Relaxed structures from a DFT study of a regular Si-O bond near the interface of SiO2 on the polar faces of Al0.25Ga0.75N

They can include metastable forms and reference structures, such as a clean host or a free molecule. Learned potentials proposed many of the starting structures, and made any amorphous part.

A reaction's end (Al20Ga59H8N75O73Si33), relaxed in r2SCAN:
268
Lattice="11.4786 0 0 -0.4415 11.4701 0 0.8757 -0.6175 24.9292" pbc="T T T"
N 2.298 8.836 0.447
N 8.492 7.174 0.489
N 4.622 11.064 0.595
N 9.401 4.153 0.685
N 6.239 4.89 0.747
N 3.292 5.713 0.725
N 0.158 6.444 0.707
N 5.419 7.925 0.694
N 1.032 3.391 0.849
N 10.754 9.562 0.844
N 7.784 10.321 0.842
N 1.879 0.414 0.865
N 10.372 1.129 0.929
N 7.225 1.901 0.869
N 4.132 2.694 0.954
Ga 10.291 7.711 1.233
Ga 4.093 9.297 1.218
Ga 3.742 0.847 1.315
Ga 11.153 4.697 1.341
Ga 8.029 5.404 1.254
Ga 1.919 7.03 1.27
Ga 7.218 8.512 1.309
Al 1.052 10.064 1.281
Ga 6.794 0.082 1.355
Ga 9.013 2.389 1.407
Ga 2.784 3.971 1.43
Al 5.018 6.169 1.381
Al 9.484 10.852 1.438
Al 0.592 1.653 1.458
Ga 5.909 3.167 1.501
N 8.036 5.45 3.244
N 10.275 7.722 3.213
N 4.107 9.227 3.223
N 1.103 9.985 3.199
N 6.777 0.088 3.305
N 3.727 0.855 3.288
N 0.627 1.645 3.322
N 11.171 4.69 3.286
N 5.008 6.218 3.281
N 1.974 7.014 3.258
N 7.161 8.485 3.258
N 9.446 10.795 3.311
N 8.976 2.405 3.351
N 5.911 3.206 3.414
N 2.808 3.998 3.363
Ga 1.95 0.329 3.879
Ga 10.326 1.124 3.932
Ga 4.123 2.654 3.948
Ga 1.031 3.436 3.949
Ga 9.393 4.211 3.926
Al 6.321 4.976 3.923
Al 3.263 5.749 3.91
Ga 0.165 6.483 3.875
Ga 8.516 7.223 3.894
Al 5.425 7.989 3.867
Al 2.383 8.762 3.883
Ga 10.784 9.502 3.864
Ga 7.663 10.274 3.919
Ga 4.575 11.021 3.919
Ga 7.211 1.874 3.97
N 1.941 0.342 5.825
N 6.328 4.976 5.819
N 3.235 5.759 5.813
N 8.527 7.248 5.849
N 5.417 8.029 5.781
N 2.407 8.741 5.811
N 10.779 9.514 5.813
N 10.322 1.114 5.867
N 7.194 1.84 5.906
N 4.117 2.651 5.888
N 0.997 3.446 5.88
N 9.445 4.217 5.874
N 0.189 6.453 5.851
N 7.626 10.311 5.877
N 4.602 11.01 5.887
Al 1.93 6.986 6.423
Al 6.768 0.089 6.486
Ga 3.702 0.842 6.481
Ga 0.62 1.624 6.475
Ga 8.984 2.4 6.459
Ga 5.901 3.189 6.491
Ga 2.784 3.962 6.458
Al 11.186 4.699 6.455
Ga 8.083 5.465 6.519
Ga 5.013 6.249 6.505
Ga 10.307 7.745 6.46
Ga 7.179 8.508 6.499
Al 4.144 9.257 6.453
Ga 1.06 10.033 6.457
Ga 9.435 10.782 6.451
N 11.188 4.67 8.341
N 1.934 6.963 8.325
N 6.765 0.108 8.383
N 3.677 0.888 8.437
N 0.655 1.579 8.419
N 8.982 2.386 8.378
N 5.87 3.229 8.446
N 2.815 3.921 8.394
N 10.283 7.773 8.409
N 4.183 9.233 8.369
N 1.073 10.096 8.425
N 9.444 10.769 8.388
N 8.04 5.446 8.473
N 5.065 6.248 8.502
N 7.138 8.482 8.465
Al 4.121 2.678 8.944
Ga 0.123 6.466 8.945
Ga 2.385 8.761 8.922
Ga 10.315 1.104 8.976
Ga 7.213 1.91 9.027
Ga 1.037 3.393 9.039
Ga 9.422 4.167 9.022
Ga 3.278 5.687 9.035
Ga 7.664 10.283 9.005
Ga 4.565 11.044 9.031
Al 1.963 0.371 9.052
Al 6.325 4.953 9.137
Ga 8.521 7.242 9.107
Ga 10.784 9.539 9.078
Al 5.427 8.01 9.154
N 4.091 2.729 10.781
N 10.306 1.12 10.881
N 9.439 4.103 10.934
N 0.159 6.49 10.869
N 2.366 8.688 10.859
N 7.699 10.291 10.924
N 1.997 0.39 11.003
N 7.261 1.916 10.978
N 0.999 3.309 10.985
N 3.207 5.723 11.023
N 8.542 7.244 11.049
N 4.537 11.024 11.021
N 6.321 4.933 11.1
N 5.348 8.08 11.149
N 10.834 9.579 11.079
Al 1.88 6.954 11.193
Ga 6.799 0.113 11.525
Ga 3.81 1.003 11.512
Ga 11.205 4.673 11.522
Ga 9.439 10.832 11.539
Al 0.556 1.54 11.565
Al 9.027 2.369 11.561
Ga 5.825 3.083 11.58
Ga 1.184 10.053 11.581
Ga 2.754 3.892 11.659
Ga 8.168 5.408 11.665
Ga 10.336 7.741 11.747
Ga 7.224 8.54 11.689
Al 3.948 9.337 11.663
Ga 4.98 6.216 11.803
O 5.076 1.97 13.031
O 2.676 9.749 13.113
O 11.72 0.95 13.182
H 2.804 3.783 13.177
O 6.951 -0.067 13.296
O 9.314 2.128 13.254
O 11.404 5.137 13.262
H 10.544 7.856 13.26
O 8.707 5.255 13.379
O 7.532 8.909 13.459
O 4.988 6.037 13.631
O 9.095 11.031 13.743
Si 10.302 1.077 13.962
Si 7.509 10.405 14.044
Si 10.098 5.233 14.189
Si 5.215 2.27 14.64
O 3.275 7.699 14.627
Si 3.006 9.282 14.686
O 6.393 3.412 14.756
O 4.398 10.049 14.91
Si 4.144 6.359 14.966
O 3.742 2.716 15.143
O 10.166 3.995 15.221
O 10.111 6.547 15.175
O 3.002 5.231 15.253
O 10.635 1.451 15.498
O 5.625 1.02 15.565
O 6.927 10.47 15.565
O 1.164 3.23 15.682
Si 2.698 3.744 15.824
O 1.889 9.554 15.825
O 7.764 5.583 15.887
Si 5.382 10.917 15.856
Si 11.078 2.947 16.01
Si 7.131 4.068 16.055
O 5.052 6.587 16.332
Si 8.959 6.661 16.285
O 8.642 8.257 16.518
O 8.142 2.999 16.728
O 10.918 9.662 16.654
O 5.928 4.265 17.13
Si 0.967 9.399 17.169
O 4.89 10.57 17.347
O 2.984 3.77 17.394
Si 9.469 9.387 17.354
O 10.631 3.054 17.576
O 8.599 10.732 17.634
Si 5.594 5.759 17.657
O 9.479 6.168 17.74
O 1.071 7.938 17.911
Si 9.073 2.954 18.068
O 1.439 10.538 18.245
O 6.928 6.267 18.484
Si 3.13 4.609 18.745
O 4.392 5.631 18.722
Si 5.361 -0.439 18.896
O 8.884 1.579 18.869
Si 8.44 5.765 18.918
O 9.87 8.902 18.852
Si 8.464 0.032 18.964
O 1.825 5.543 18.955
O 4.48 0.917 19.086
O 8.579 4.152 19.057
O 6.889 -0.059 19.176
Si 1.383 7.066 19.271
Si 1.676 -0.375 19.77
O 3.378 3.441 19.822
O 4.414 9.761 19.785
O 2.102 1.172 19.978
O 2.613 7.808 20.009
Si 3.582 1.86 20.073
H 6.878 8.196 20.148
Si 9.945 9.837 20.187
O 11.175 10.876 20.173
O 8.921 6.471 20.285
O 11.584 6.887 20.273
O 8.651 10.782 20.275
H 6.825 8.732 20.658
Si 3.257 9.111 20.719
O 2.113 10.249 20.83
Si 10.192 7.119 21.057
O 10.045 8.712 21.324
O 4.356 1.888 21.488
O 5.793 -0.266 22.086
O 3.647 8.659 22.237
Si 5.256 1.155 22.587
O 10.107 6.456 22.567
O 5.347 4.171 23.24
O 1.558 7.312 23.241
O 6.14 8.642 23.189
O 11.483 4.274 23.284
O 2.753 4.699 23.346
O 6.456 1.929 23.365
O 10.202 1.912 23.381
O 8.782 4.101 23.381
O 7.399 6.254 23.397
O 1.552 0.877 23.494
O 4.683 6.6 23.539
Si 2.704 8.379 23.548
Ga 6.019 10.383 23.541
O 8.208 -0.562 23.566
O 8.734 8.328 23.566
O 10.342 10.346 23.613
O 4.134 0.657 23.729
Ga 7.021 3.71 23.727
Ga 1.191 5.572 23.68
Si 8.957 6.742 23.677
O 2.012 9.863 23.673
Si 10.211 3.458 23.796
Si 6.15 7.232 23.846
Ga 11.285 0.589 23.877
Si 4.205 5.068 23.851
Si 2.722 -0.054 24.033
Si 8.868 9.855 23.998
H 8.064 1.254 24.772
H 1.938 2.764 24.753
H 11.574 9.037 24.752
H 5.096 2.119 24.869

A reaction's end (Al20Ga59H8N75O73Si33), relaxed in r2SCAN:
268
Lattice="11.4786 0 0 -0.4415 11.4701 0 0.8757 -0.6175 24.9292" pbc="T T T"
N 2.287 8.835 0.445
N 8.485 7.17 0.488
N 4.616 11.056 0.584
N 9.394 4.15 0.685
N 6.232 4.889 0.744
N 3.279 5.717 0.734
N 0.147 6.443 0.708
N 5.413 7.925 0.685
N 1.024 3.39 0.85
N 10.746 9.56 0.845
N 7.777 10.318 0.839
N 1.87 0.41 0.865
N 10.365 1.127 0.928
N 7.216 1.898 0.866
N 4.123 2.693 0.953
Ga 10.281 7.709 1.235
Ga 4.085 9.294 1.215
Ga 6.785 0.078 1.348
Ga 3.736 0.844 1.306
Ga 11.144 4.695 1.341
Ga 8.021 5.4 1.253
Ga 1.906 7.031 1.273
Ga 7.211 8.509 1.306
Al 1.043 10.062 1.283
Ga 9.005 2.386 1.406
Ga 2.776 3.97 1.432
Al 5.011 6.168 1.378
Al 9.477 10.85 1.437
Al 0.585 1.652 1.458
Ga 5.902 3.166 1.498
N 8.029 5.448 3.243
N 10.268 7.721 3.214
N 4.1 9.224 3.22
N 1.096 9.982 3.2
N 6.769 0.086 3.3
N 3.721 0.853 3.282
N 0.621 1.643 3.321
N 8.969 2.403 3.35
N 11.164 4.689 3.286
N 5.001 6.217 3.279
N 1.965 7.013 3.26
N 7.154 8.483 3.256
N 9.439 10.793 3.31
N 5.904 3.204 3.411
N 2.801 3.996 3.365
Ga 1.945 0.328 3.877
Ga 10.319 1.122 3.931
Ga 4.117 2.652 3.945
Ga 1.025 3.434 3.949
Ga 9.386 4.209 3.925
Al 6.314 4.974 3.921
Al 3.256 5.748 3.909
Ga 0.157 6.481 3.876
Ga 8.509 7.221 3.893
Al 5.418 7.987 3.865
Al 2.377 8.761 3.883
Ga 10.777 9.501 3.864
Ga 7.656 10.272 3.916
Ga 4.568 11.019 3.916
Ga 7.204 1.871 3.967
N 1.936 0.341 5.823
N 6.322 4.974 5.818
N 3.23 5.757 5.812
N 8.52 7.246 5.848
N 5.412 8.027 5.779
N 2.402 8.74 5.811
N 10.773 9.513 5.812
N 10.316 1.112 5.865
N 7.188 1.838 5.903
N 4.112 2.649 5.886
N 0.991 3.445 5.88
N 9.439 4.215 5.873
N 0.183 6.452 5.851
N 7.62 10.309 5.874
N 4.596 11.008 5.884
Al 1.924 6.984 6.422
Ga 9.429 10.78 6.449
Al 6.763 0.087 6.484
Ga 3.697 0.841 6.479
Ga 0.614 1.622 6.473
Ga 8.978 2.398 6.457
Ga 5.895 3.187 6.489
Ga 2.779 3.96 6.456
Al 11.18 4.698 6.455
Ga 8.077 5.464 6.518
Ga 5.008 6.248 6.504
Ga 10.301 7.744 6.459
Ga 7.173 8.506 6.497
Al 4.139 9.255 6.452
Ga 1.054 10.032 6.456
N 11.184 4.669 8.34
N 1.93 6.962 8.325
N 6.761 0.107 8.381
N 3.673 0.886 8.435
N 0.651 1.577 8.417
N 8.978 2.385 8.377
N 5.866 3.228 8.445
N 2.812 3.919 8.393
N 10.278 7.772 8.408
N 4.178 9.232 8.368
N 1.068 10.094 8.423
N 9.439 10.768 8.386
N 8.036 5.444 8.471
N 5.061 6.246 8.501
N 7.134 8.481 8.464
Al 4.118 2.676 8.944
Ga 0.119 6.465 8.943
Ga 2.381 8.759 8.921
Al 1.958 0.369 9.048
Ga 10.31 1.103 8.974
Ga 7.209 1.909 9.025
Ga 1.033 3.392 9.037
Ga 9.417 4.166 9.021
Ga 3.274 5.685 9.035
Ga 7.659 10.282 9.004
Ga 4.562 11.043 9.029
Al 6.322 4.951 9.136
Ga 8.516 7.241 9.106
Ga 10.779 9.538 9.075
Al 5.423 8.008 9.153
N 4.089 2.727 10.782
N 10.303 1.119 10.879
N 9.436 4.103 10.933
N 0.155 6.49 10.867
N 2.363 8.687 10.859
N 7.696 10.29 10.923
N 1.994 0.389 10.998
N 7.258 1.915 10.977
N 0.996 3.308 10.984
N 3.205 5.721 11.024
N 8.539 7.243 11.048
N 4.535 11.023 11.02
N 6.32 4.931 11.098
N 5.345 8.079 11.148
N 10.83 9.578 11.076
Al 1.876 6.953 11.193
Ga 6.797 0.113 11.526
Ga 3.806 1 11.505
Ga 11.202 4.672 11.52
Ga 9.436 10.831 11.537
Al 0.553 1.539 11.561
Al 9.024 2.368 11.56
Ga 5.824 3.082 11.582
Ga 1.179 10.052 11.575
Ga 2.751 3.89 11.659
Ga 8.166 5.407 11.666
Ga 10.333 7.74 11.744
Ga 7.221 8.539 11.689
Al 3.946 9.336 11.663
Ga 4.979 6.214 11.801
O 5.085 1.978 13.036
O 2.685 9.751 13.112
O 11.72 0.948 13.177
H 2.801 3.778 13.178
O 6.95 -0.067 13.297
O 9.315 2.129 13.252
O 11.406 5.14 13.259
H 10.543 7.857 13.257
O 8.709 5.258 13.38
O 7.53 8.91 13.459
O 4.998 6.031 13.628
O 9.094 11.031 13.742
Si 10.303 1.076 13.959
Si 7.509 10.405 14.045
Si 10.101 5.238 14.188
Si 5.226 2.276 14.645
O 3.292 7.701 14.617
Si 3.017 9.283 14.684
O 6.406 3.416 14.763
O 4.403 10.055 14.917
Si 4.154 6.36 14.962
O 3.755 2.723 15.15
O 10.174 4 15.22
O 3.008 5.236 15.249
O 10.117 6.553 15.172
O 10.639 1.454 15.493
O 5.634 1.024 15.571
O 6.933 10.473 15.568
O 1.174 3.23 15.671
Si 2.705 3.749 15.821
O 1.899 9.545 15.823
O 7.775 5.59 15.893
Si 5.389 10.921 15.863
Si 11.088 2.948 16.003
Si 7.143 4.075 16.061
O 5.061 6.588 16.328
Si 8.967 6.675 16.283
O 8.65 8.273 16.511
O 8.155 3.007 16.734
O 10.932 9.664 16.651
O 5.94 4.271 17.137
Si 0.979 9.394 17.168
O 2.979 3.781 17.393
Si 9.482 9.397 17.351
O 4.9 10.571 17.355
O 10.65 3.054 17.571
O 8.622 10.75 17.632
Si 5.602 5.768 17.658
O 9.488 6.197 17.742
O 1.078 7.934 17.912
Si 9.094 2.966 18.067
O 1.453 10.535 18.241
O 6.934 6.282 18.483
Si 3.14 4.613 18.747
O 4.398 5.641 18.719
O 9.881 8.91 18.85
Si 5.383 -0.452 18.91
O 8.896 1.595 18.879
Si 8.447 5.788 18.916
Si 8.484 0.044 18.964
O 8.617 4.176 19.049
O 1.836 5.544 18.974
O 4.494 0.895 19.114
O 6.909 -0.058 19.174
Si 1.387 7.067 19.277
Si 1.696 -0.367 19.763
O 3.41 3.441 19.815
O 4.461 9.73 19.793
O 2.103 1.186 19.957
O 2.608 7.822 20.017
Si 3.589 1.858 20.077
Si 9.963 9.84 20.188
O 11.201 10.869 20.18
O 8.91 6.501 20.286
O 11.582 6.885 20.272
O 8.667 10.785 20.273
H 6.9 3.728 20.713
Si 3.278 9.114 20.722
O 2.16 10.281 20.818
H 6.23 3.919 20.978
Si 10.193 7.124 21.059
O 10.057 8.718 21.327
O 4.333 1.886 21.507
O 5.781 -0.268 22.08
O 3.643 8.659 22.246
Si 5.247 1.15 22.593
O 10.105 6.454 22.565
O 1.545 7.313 23.238
O 6.146 8.627 23.156
O 5.32 4.145 23.275
O 11.475 4.271 23.284
O 6.452 1.919 23.367
O 10.195 1.908 23.379
O 8.775 4.097 23.379
O 2.739 4.703 23.351
O 7.395 6.244 23.394
O 1.546 0.879 23.494
O 4.682 6.59 23.535
Si 2.69 8.38 23.549
Ga 6.015 10.365 23.522
O 8.201 -0.57 23.561
O 8.732 8.322 23.564
O 10.336 10.344 23.613
O 4.13 0.646 23.738
Ga 7.013 3.705 23.717
Ga 1.176 5.575 23.682
Si 8.953 6.736 23.676
O 1.995 9.863 23.668
Si 10.204 3.454 23.796
Si 6.146 7.226 23.837
Ga 11.28 0.587 23.877
Si 4.188 5.067 23.864
Si 2.713 -0.057 24.033
Si 8.863 9.851 23.995
H 8.054 1.253 24.769
H 1.931 2.763 24.753
H 11.567 9.035 24.752
H 5.087 2.125 24.869

A reaction's end (Al20Ga59H8N75O73Si33), relaxed in r2SCAN:
268
Lattice="11.4786 0 0 -0.4415 11.4701 0 0.8757 -0.6175 24.9292" pbc="T T T"
N 8.609 7.212 0.541
N 5.441 7.859 0.507
N 2.329 8.778 0.59
N 9.43 4.121 0.653
N 6.3 4.877 0.742
N 3.315 5.684 0.736
N 0.207 6.389 0.73
N 4.657 11.159 0.722
N 1.058 3.337 0.847
N 7.777 10.3 0.849
N 1.912 0.355 0.872
N 10.399 1.074 0.923
N 7.265 1.891 0.869
N 10.809 9.54 0.854
N 4.16 2.687 0.984
Ga 8.096 5.401 1.248
Ga 4.115 9.316 1.171
Ga 11.181 4.653 1.344
Al 5.056 6.16 1.328
Ga 1.947 7.019 1.333
Ga 10.379 7.692 1.279
Ga 7.213 8.477 1.265
Al 1.109 10.009 1.321
Ga 6.83 0.09 1.425
Ga 3.74 0.858 1.402
Ga 9.059 2.363 1.4
Ga 2.8 3.946 1.445
Al 9.506 10.8 1.43
Al 0.622 1.595 1.452
Ga 5.947 3.155 1.512
N 8.073 5.433 3.234
N 5.039 6.209 3.247
N 10.322 7.703 3.246
N 7.176 8.459 3.229
N 4.154 9.214 3.222
N 1.129 9.971 3.243
N 3.739 0.85 3.35
N 0.65 1.619 3.32
N 9.008 2.386 3.345
N 11.198 4.663 3.291
N 2.001 6.984 3.306
N 9.469 10.763 3.309
N 6.816 0.083 3.352
N 5.942 3.195 3.42
N 2.832 3.981 3.375
Ga 1.963 0.31 3.914
Ga 10.349 1.096 3.932
Ga 9.423 4.19 3.931
Al 6.352 4.972 3.913
Al 3.299 5.731 3.917
Ga 0.197 6.452 3.902
Ga 8.546 7.211 3.885
Al 5.45 7.975 3.865
Al 2.424 8.746 3.889
Ga 10.816 9.486 3.888
Ga 7.691 10.244 3.925
Ga 4.602 11.002 3.932
Ga 7.247 1.871 3.991
Ga 4.151 2.649 3.973
Ga 1.054 3.409 3.957
N 6.354 4.968 5.813
N 3.267 5.742 5.821
N 8.549 7.236 5.844
N 5.444 8.013 5.781
N 2.435 8.728 5.823
N 10.8 9.502 5.833
N 1.958 0.332 5.853
N 10.342 1.099 5.87
N 7.22 1.835 5.921
N 4.144 2.645 5.909
N 1.019 3.43 5.889
N 9.468 4.203 5.879
N 0.212 6.434 5.872
N 7.65 10.292 5.882
N 4.625 10.998 5.9
Al 1.957 6.971 6.427
Al 6.792 0.077 6.49
Ga 3.725 0.832 6.491
Ga 0.636 1.612 6.491
Ga 9.01 2.389 6.47
Ga 5.927 3.186 6.502
Ga 2.804 3.951 6.47
Al 11.208 4.683 6.469
Ga 8.106 5.455 6.522
Ga 5.041 6.237 6.512
Ga 10.328 7.73 6.467
Ga 7.202 8.492 6.504
Al 4.171 9.243 6.458
Ga 1.084 10.017 6.468
Ga 9.456 10.768 6.462
N 1.953 6.95 8.33
N 6.785 0.1 8.388
N 3.694 0.879 8.448
N 0.669 1.572 8.434
N 9.003 2.38 8.389
N 2.829 3.912 8.406
N 11.204 4.657 8.354
N 10.299 7.762 8.416
N 4.205 9.223 8.372
N 1.089 10.085 8.433
N 9.462 10.761 8.399
N 5.888 3.225 8.456
N 8.058 5.437 8.478
N 5.085 6.239 8.507
N 7.158 8.472 8.47
Al 4.138 2.671 8.95
Ga 2.405 8.75 8.917
Ga 10.33 1.096 8.99
Ga 7.231 1.904 9.03
Ga 9.438 4.16 9.037
Ga 3.299 5.678 9.042
Ga 0.141 6.455 8.95
Ga 7.682 10.274 9.01
Ga 4.584 11.034 9.03
Al 1.976 0.36 9.057
Ga 1.051 3.385 9.058
Al 6.343 4.948 9.149
Ga 8.539 7.233 9.115
Ga 10.801 9.528 9.085
Al 5.446 8.001 9.159
N 4.102 2.724 10.787
N 2.381 8.678 10.847
N 10.316 1.116 10.894
N 0.172 6.484 10.876
N 7.712 10.287 10.929
N 2.003 0.382 11.009
N 7.274 1.913 10.979
N 1.008 3.305 11.007
N 9.449 4.103 10.951
N 3.224 5.718 11.03
N 4.548 11.017 11.023
N 6.329 4.935 11.115
N 8.556 7.24 11.055
N 5.362 8.076 11.149
N 10.846 9.573 11.087
Al 1.894 6.949 11.186
Ga 6.811 0.112 11.522
Ga 3.813 0.993 11.491
Ga 11.214 4.673 11.544
Ga 9.452 10.826 11.547
Al 0.564 1.532 11.581
Al 9.036 2.365 11.571
Ga 5.84 3.082 11.587
Ga 1.199 10.038 11.586
Ga 2.768 3.889 11.668
Ga 8.176 5.408 11.679
Ga 7.236 8.536 11.693
Al 3.959 9.326 11.654
Ga 4.989 6.221 11.823
Ga 10.35 7.736 11.754
O 5.115 2.012 13.043
O 2.659 9.717 13.092
O 11.717 0.939 13.196
H 2.824 3.798 13.186
O 6.944 -0.068 13.292
O 9.318 2.13 13.264
O 11.389 5.17 13.278
H 10.551 7.859 13.268
O 8.693 5.28 13.401
O 7.534 8.909 13.461
O 4.977 6.121 13.658
O 9.083 11.036 13.769
Si 10.301 1.077 13.979
Si 7.495 10.403 14.046
Si 10.084 5.264 14.209
Si 5.228 2.322 14.647
O 3.284 7.759 14.749
Si 2.963 9.33 14.691
O 6.376 3.486 14.793
O 4.315 10.168 14.896
Si 4.145 6.401 15.013
O 3.739 2.735 15.132
O 10.16 4.018 15.231
O 10.088 6.573 15.204
O 3.002 5.26 15.25
O 10.639 1.474 15.508
O 5.674 1.084 15.569
O 6.876 10.455 15.553
O 1.165 3.26 15.679
O 1.775 9.633 15.747
Si 2.701 3.769 15.812
Si 5.353 10.973 15.838
O 7.746 5.611 15.933
Si 11.08 2.973 16.013
Si 7.124 4.097 16.104
Si 8.931 6.699 16.31
O 5.048 6.576 16.393
O 8.564 8.286 16.508
O 10.784 9.761 16.576
O 8.15 3.024 16.748
Si 0.829 9.449 17.07
O 5.944 4.272 17.209
Si 9.366 9.449 17.32
O 4.845 10.646 17.327
O 3.011 3.785 17.378
O 10.646 3.091 17.581
O 8.481 10.781 17.617
Si 5.582 5.761 17.73
O 0.872 7.942 17.719
O 9.452 6.244 17.779
Si 9.091 2.99 18.081
O 1.302 10.539 18.194
O 6.908 6.277 18.579
Si 3.058 4.647 18.722
O 1.747 5.596 18.816
O 4.362 5.62 18.779
O 9.794 8.962 18.812
Si 5.294 -0.322 18.862
Si 8.386 0.102 18.95
O 8.918 1.615 18.887
O 4.38 1.016 19.046
Si 8.444 5.8 18.968
O 6.806 0.128 19.138
O 8.599 4.186 19.072
Si 1.302 7.132 19.081
O 2.592 7.932 19.607
Si 1.565 -0.374 19.724
O 3.194 3.488 19.833
O 4.381 9.881 19.756
O 1.987 1.175 19.926
Si 3.438 1.904 20.038
O 11.596 7.029 20.208
Si 9.839 9.883 20.155
O 11.063 10.926 20.153
O 8.518 10.789 20.25
O 8.968 6.455 20.353
Si 3.181 9.111 20.54
O 2.016 10.225 20.747
Si 10.233 7.197 21.057
O 9.944 8.771 21.301
O 4.184 1.918 21.475
H 6.272 6.186 21.945
O 3.552 8.425 21.93
O 5.834 -0.132 22.076
O 6.536 7.041 22.301
Si 5.139 1.223 22.544
O 10.3 6.642 22.615
O 6.224 2.121 23.345
O 8.772 3.838 23.266
O 11.451 4.288 23.252
O 5.571 4.708 23.263
O 1.638 7.238 23.297
O 1.582 0.622 23.44
O 10.34 1.826 23.365
O 2.783 4.532 23.379
H 8.025 5.882 23.529
Si 2.955 8.165 23.467
O 7.704 10.842 23.537
O 4.249 6.761 23.613
O 8.47 8.262 23.592
O 10.281 10.222 23.625
Ga 5.915 10.597 23.647
O 4.138 0.66 23.745
Ga 1.223 5.515 23.692
Si 9.126 6.777 23.732
Si 5.815 7.421 23.691
O 5.312 8.913 23.657
O 2.364 9.719 23.651
Si 10.238 3.372 23.756
Ga 7.04 3.719 23.76
Ga 11.328 0.447 23.877
Si 4.158 5.109 23.897
Si 2.803 -0.201 24.034
Si 8.793 9.796 24.009
H 8.124 1.231 24.775
H 1.982 2.73 24.751
H 11.667 8.965 24.757
H 5.116 2.067 24.896
